Simulation summary

- Sb substituting for As at the Al(001)/GaAs(001) interface, As-terminated, 2D concentration of 1.56×10¹⁴ atoms per cm²: r²SCAN (remark: an idealized interface; this method failed its lab check on Si and Ge) segregation energy (from the interior of GaAs) -0.06 eV, shift of the electron barrier (doped less clean) 0.00 eV
- Sc_Ni substitutional defect at the interface between NiGe(010) and Ge(001), 2D concentration of 1.55×10¹⁴ atoms per cm²: HSE06 (remark: another sort of site lies lower; a lone dopant may differ; an idealized interface; the same calculation in r2SCAN failed its lab check) segregation energy (from the interior of NiGe) -1.45 eV
- N substituting for As at the Al(001)/GaAs(001) interface, As-terminated, 2D concentration of 1.56×10¹⁴ atoms per cm²: HSE06 (remark: an idealized interface; the same calculation in r2SCAN failed its lab check on Si and Ge) segregation energy (from the interior of GaAs) -0.76 eV, shift of the electron barrier (doped less clean) -0.14 eV
- Ti3SiC2(0001)/4H-SiC(0001) contact with Ga replacing Si at the interface, 2D concentration of 3.05×10¹⁴ atoms per cm²: r²SCAN (remark: the reference site may not be converged; a lone dopant may differ; an idealized interface; this method failed its lab check on Si and Ge) segregation energy (from the interior of 4H-SiC) -1.07 eV, segregation energy (from the interior of Ti3SiC2) 1.24 eV, partition energy (inside Ti3SiC2 less inside 4H-SiC) -2.32 eV